Simulation summary

formula & symmetry & system & functional & remark & result \\
\hline
wurtzite GaN with B on 4.17% of the cation sites & - & (0001) film at -1% biaxial strain, one quasi-random Ga46B2N48 cell & GGA-PBEsol & not checked against measurements & a-axis lattice constant 3.124 Å; cell length c 5.169 Å \\
Mg-doped wurtzite ZnO with Mg on 66.7% of cation sites & - & (0001) film at -3% biaxial strain, one quasi-random Mg32Zn16O48 cell & r2SCAN+rVV10 & not checked against measurements & a-axis lattice constant 3.160 Å; cell length c 5.268 Å \\
Sc-doped wurtzite AlN with Sc on 12.5% of cation sites & - & stress-free, one quasi-random Al42Sc6N48 cell & DFT-LDA & - & a-axis lattice constant 3.143 Å; cell length c 4.956 Å \\
CaTiO3 perovskite containing 1 titanium vacancy and 2 oxygen vacancies per 8 formula units & - & lowest arrangement found, stress-free, space group P1, pseudocubic axes a ≤ b ≤ c & DFT-LDA & not checked against measurements & a-axis lattice constant 3.741 Å; lattice constant b 3.756 Å; unit-cell dimension c 3.800 Å; formula unit volume V_fu 53.39 Å³; mean angle subtended at a shared anion by adjacent octahedral cations 153.3 deg; maximum lattice angle deviation from 90° 0.2 deg \\
Er-doped wurtzite AlN with Er on 50% of cation sites & - & stress-free, one quasi-random Al24Er24N48 cell & r²SCAN & not checked against measurements & a-axis lattice constant 3.489 Å; cell length c 5.156 Å \\
hexagonal Bi2Ta3S6 & P63/mcm, No. 193 & - & r²SCAN & - & cell parameter a 5.750 Å; cell length c 17.444 Å \\
polar orthorhombic (Pca21) ZrO2 with Ti on 3.12% of the cation sites & - & stress-free, one quasi-random Zr31TiO64 cell & HSE & not checked against measurements & a-axis lattice constant 5.271 Å; b 5.047 Å; cell length c 5.077 Å \\
polar orthorhombic HfO2 (space group 29) with cation-site Cd at 6.25% and compensating O vacancies on 3.12% of the O sublattice & - & stress-free, one quasi-random Hf30Cd2O62 cell & DFT-LDA & not checked against measurements & a-axis lattice constant 5.184 Å; b 4.974 Å; cell length c 5.037 Å \\
polar orthorhombic Hf0.5Zr0.5O2 (space group Pca2_1) with 12.5% of the cations replaced by Sc and 12.5% by Ta & - & stress-free, one quasi-random Hf12Zr12Sc4Ta4O64 cell & r²SCAN & not checked against measurements & a-axis lattice constant 5.248 Å; b 5.021 Å; cell length c 5.057 Å \\
Sc-doped wurtzite AlN with Sc on 25% of cation sites & - & (0001) film at +3% biaxial strain, one quasi-random Al36Sc12N48 cell & GGA-PBEsol & not checked against measurements & a-axis lattice constant 3.323 Å; cell length c 4.790 Å \\
wurtzite AlN with 8.33% Ca on the cation sublattice and 8.33% O on the anion sublattice & - & stress-free, one quasi-random Al44Ca4N44O4 cell & HSE & not checked against measurements & a-axis lattice constant 3.159 Å; cell length c 4.997 Å \\
B-doped layered hexagonal GaN (8.33% of cation sites, layers held flat) & - & clamped to the wurtzite phase's (0001) plane at -3% biaxial strain, one quasi-random Ga44B4N48 cell & GGA-PBEsol & not checked against measurements & a-axis lattice constant 3.036 Å; cell length c 6.041 Å \\